DFT results

| crystal | symmetry | functional | remark | average volume per atom [A^3/atom] |
|---|---|---|---|---|
| Mg3NiAu2 | P4/mmm | PBEsol | - | 16.1 |
| AlSiTe | R-3m | rVV10 | - | 27.9 |
| K2TlPO4 | I-42m | r2SCAN | - | 17.7 |
| Ni2Ti3 | P4/mmm | PET-OMat-S (machine-learned potential) | - | 14.3 |
| CuLaMgZn | F-43m | PBEsol | - | 20.4 |
| SrPtO3 | R-3 | r2SCAN+D3(BJ) | - | 13.9 |
| InMgSc3 | Cmcm | PET-OMat-S (machine-learned potential) | - | 23.2 |
| GeHfPt | Pnma | MACE-MPA-0 (machine-learned potential) | - | 17.0 |
| As2Ga5N3 | C2 | MS-PBEl | - | 15.4 |
| TiW7O16 | P1 | PBEsol | - | 10.0 |
| Au2InO4Sb | P2/m | SevenNet-0 (machine-learned potential) | - | 16.3 |
| LaN2 | C2/c | PBEsol | - | 14.2 |
| Sr2PAt | R-3m | LAK | - | 36.8 |
| AsCd2CsRbSb | P1 | HSE06 | - | 33.8 |
| Co2GeNb2Si | P-4m2 | r2SCAN | - | 14.9 |
| AgNbSe3 | Cmcm | r2SCAN | - | 21.4 |
| ZnGeS3 | R-3 | PET-MAD-S 1.6+D3(BJ) (machine-learned potential) | - | 18.8 |
| Br4Cl2KMgSb | C2 | HSE06 | - | 33.8 |
| Se5TaTeZr2 | Cm | r2SCAN+D3(BJ) | - | 25.2 |
| S5Te3W4 | Pm | r2SCAN+D3(BJ) | - | 21.4 |
| AgCd2Cu3Si2Te8 | C2 | PBEsol | - | 28.1 |
| AuLaSi | Cmcm | r2SCAN | - | 23.4 |
| AgCuMn2Se8Sn2Zn2 | C2 | PBEsol | - | 24.8 |
| Br4HgPbTl2 | C2/m | MS0 | - | 35.2 |
| Hf2S3Se4Ta2Te | Cm | r2SCAN+D3(BJ) | - | 23.3 |
| AsGeMgSb | I2_12_12_1 | PBEsol | - | 27.7 |
| HfZrTiSe6 | P312 | HSE06+D3 | - | 24.6 |
| AgAlCd2O4 | I-42m | PBEsol | - | 14.2 |
| B3CFeMn3 | Pm | r2SCAN+rVV10 | - | 8.3 |
| MoO8WZr | Cm | OFR2 | doubtful: it relaxed to a cell whose proportions differ from the given one's by over 8% | 14.7 |
| BiCs4O5Sb | Cm | HSE06 | - | 28.5 |
| BiLiSe | P2_1/m | PET-OMAD-S+D3(BJ) (machine-learned potential) | - | 23.8 |